PET-OMat-S (machine-learned potential) gives monoclinic Y<sub>3</sub>ThP<sub>8</sub> (space group Pm) (remark: doubtful: the cell and its end members may not have kept one structure) an energy relative to the composition-weighted average of ThP<sub>2</sub> and YP<sub>2</sub> in their Pnma forms of 30.53 meV per atom. r²SCAN gives orthorhombic YThP<sub>4</sub> (space group Pmn2<sub>1</sub>) (remark: doubtful: the cell and its end members may not have kept one structure) an energy relative to the composition-weighted average of ThP<sub>2</sub> and YP<sub>2</sub> in their Pnma forms of 35.66 meV per atom.